Calculated properties

compound	space group	method	result
BiMg$_{3}$N	C2/m, monoclinic	r2SCAN	principal component of the electric field gradient at the bismuth site -66.7 ×10²¹ V/m²; asymmetry parameter η of the Bi EFG tensor 0.59; magnitude of e²qQ/h at the Bi site 680 MHz; highest zero-field quadrupole resonance frequency of the Bi nuclei 110 MHz
Fe$_{5}$Sc$_{2}$GeB$_{2}$	P4/mbm, tetragonal	r2SCAN	principal component of the electric field gradient at the scandium site 2.50 ×10²¹ V/m²; asymmetry parameter η of the Sc EFG tensor 0.31; magnitude of e²qQ/h at the Sc site 13.3 MHz; highest zero-field quadrupole resonance frequency of the Sc nuclei 2.82 MHz; principal component of the electric field gradient at the germanium site 3.00 ×10²¹ V/m²; asymmetry parameter η of the Ge EFG tensor 0.00
ZnNaAsO$_{4}$	P6$_{3}$, hexagonal	r2SCAN	principal component of the electric field gradient at the zinc site 2.24 ×10²¹ V/m²; asymmetry parameter η of the Zn EFG tensor 0.46; magnitude of e²qQ/h at the Zn site 6.60 MHz; highest zero-field quadrupole resonance frequency of the Zn nuclei 1.91 MHz; principal component of the electric field gradient at the arsenic site -1.26 ×10²¹ V/m²; asymmetry parameter η of the As EFG tensor 0.77
MgNaAsO$_{4}$	Pnma, orthorhombic	r2SCAN	principal component of the electric field gradient at the sodium site 1.28 ×10²¹ V/m²; asymmetry parameter η of the Na EFG tensor 0.64; magnitude of e²qQ/h at the Na site 3.23 MHz; highest zero-field quadrupole resonance frequency of the Na nuclei 1.72 MHz; principal component of the electric field gradient at the magnesium site 1.40 ×10²¹ V/m²; asymmetry parameter η of the Mg EFG tensor 0.60
Al$_{4}$Ga$_{4}$Zn	I4/mmm, tetragonal	r2SCAN	principal component of the electric field gradient at the zinc site 0.80 ×10²¹ V/m²; asymmetry parameter η of the Zn EFG tensor 0.00; magnitude of e²qQ/h at the Zn site 2.36 MHz; highest zero-field quadrupole resonance frequency of the Zn nuclei 0.707 MHz; principal component of the electric field gradient at the gallium site 1.83 ×10²¹ V/m²; asymmetry parameter η of the Ga EFG tensor 0.34
GaMnFe$_{2}$	P4/mmm, tetragonal	r2SCAN	principal component of the electric field gradient at the iron site -5.07 ×10²¹ V/m²; asymmetry parameter η of the Fe EFG tensor 0.28; principal component of the electric field gradient at the manganese site -5.92 ×10²¹ V/m²; asymmetry parameter η of the Mn EFG tensor 0.00; magnitude of e²qQ/h at the Mn site 47.3 MHz; highest zero-field quadrupole resonance frequency of the Mn nuclei 14.2 MHz
Ta$_{3}$TiC$_{4}$	Pm$\bar{3}$m, cubic	r2SCAN	principal component of the electric field gradient at the titanium site 0.00 ×10²¹ V/m²; principal component of the electric field gradient at the tantalum site 1.97 ×10²¹ V/m²; asymmetry parameter η of the Ta EFG tensor 0.00; magnitude of e²qQ/h at the Ta site 151 MHz; highest zero-field quadrupole resonance frequency of the Ta nuclei 32.4 MHz
Ag$_{3}$LaSe$_{3}$	R$\bar{3}$, rhombohedral	r2SCAN+rVV10	principal component of the electric field gradient at the selenium site 5.24 ×10²¹ V/m²; asymmetry parameter η of the Se EFG tensor 0.55
Ga$_{3}$Ir$_{2}$Co	P4/mmm, tetragonal	r2SCAN	principal component of the electric field gradient at the cobalt site 1.36 ×10²¹ V/m²; asymmetry parameter η of the Co EFG tensor 0.00; magnitude of e²qQ/h at the Co site 13.8 MHz; highest zero-field quadrupole resonance frequency of the Co nuclei 2.97 MHz
Sr$_{2}$I$_{3}$Br	C2/m, monoclinic	r2SCAN+rVV10	principal component of the electric field gradient at the bromine site -1.86 ×10²¹ V/m²; asymmetry parameter η of the Br EFG tensor 0.33; magnitude of e²qQ/h at the Br site 13.9 MHz; highest zero-field quadrupole resonance frequency of the Br nuclei 7.07 MHz
Al$_{2}$Zn$_{12}$Mg$_{5}$	C2/m, monoclinic	r2SCAN	principal component of the electric field gradient at the aluminum site -0.58 ×10²¹ V/m²; asymmetry parameter η of the Al EFG tensor 0.57; magnitude of e²qQ/h at the Al site 2.06 MHz; highest zero-field quadrupole resonance frequency of the Al nuclei 0.585 MHz
MoRu6Al5	Immm	r2SCAN	principal component of the electric field gradient at the molybdenum site -0.57 ×10²¹ V/m²; asymmetry parameter η of the Mo EFG tensor 0.27; magnitude of e²qQ/h at the Mo site 0.302 MHz; highest zero-field quadrupole resonance frequency of the Mo nuclei 0.089 MHz
EuLi$_{2}$SiS$_{4}$	I$\bar{4}$2m, tetragonal	r2SCAN	principal component of the electric field gradient at the lithium site 0.189 ×10²¹ V/m²; asymmetry parameter η of the Li EFG tensor 0.00; magnitude of e²qQ/h at the Li site 0.183 MHz; highest zero-field quadrupole resonance frequency of the Li nuclei 0.092 MHz; principal component of the electric field gradient at the europium site -2.78 ×10²¹ V/m²; asymmetry parameter η of the Eu EFG tensor 0.00
Rh$_{3}$Ni$_{2}$Sr	P6/mmm, hexagonal	r2SCAN	principal component of the electric field gradient at the strontium site 3.30 ×10²¹ V/m²; asymmetry parameter η of the Sr EFG tensor 0.00; magnitude of e²qQ/h at the Sr site 24.3 MHz; highest zero-field quadrupole resonance frequency of the Sr nuclei 4.05 MHz; principal component of the electric field gradient at the nickel site 0.81 ×10²¹ V/m²; asymmetry parameter η of the Ni EFG tensor 0.00
Ac$_{2}$Tl$_{3}$SbTe$_{6}$	C2/m, monoclinic	r2SCAN+rVV10	principal component of the electric field gradient at the actinium site 6.93 ×10²¹ V/m²; asymmetry parameter η of the Ac EFG tensor 0.21; principal component of the electric field gradient at the antimony site -4.32 ×10²¹ V/m²; asymmetry parameter η of the Sb EFG tensor 0.45; magnitude of e²qQ/h at the Sb site 56.7 MHz; highest zero-field quadrupole resonance frequency of the Sb nuclei 16.4 MHz
YPd2Ga3	P6/mmm	r2SCAN	principal component of the electric field gradient at the yttrium site 7.50 ×10²¹ V/m²; asymmetry parameter η of the Y EFG tensor 0.00; principal component of the electric field gradient at the palladium site -0.12 ×10²¹ V/m²; asymmetry parameter η of the Pd EFG tensor 0.00; magnitude of e²qQ/h at the Pd site 1.85 MHz; highest zero-field quadrupole resonance frequency of the Pd nuclei 0.554 MHz